DFT results

HSE06 hybrid DFT run on CuMg2InSe4 (copper magnesium indium selenide) (#8) finished: theoretical direct band gap = 1.03 eV
HSE06 hybrid DFT run on Ba3Bi2MgO9 (barium bismuth magnesium oxide) (#164) finished: theoretical direct band gap = 0.84 eV